First-principles data

PET-MAD-S 1.6 (machine-learned potential) run on In in Fm-3m finished: C11 = 35.08 GPa, C12 = 40.30 GPa, C44 = 2.96 GPa
EAM (force field) run on MoPb2 in P6422 finished: C11 = 139.2 GPa, C12 = 85.46 GPa, C13 = 59.49 GPa, C33 = 141.6 GPa, C44 = -37.14 GPa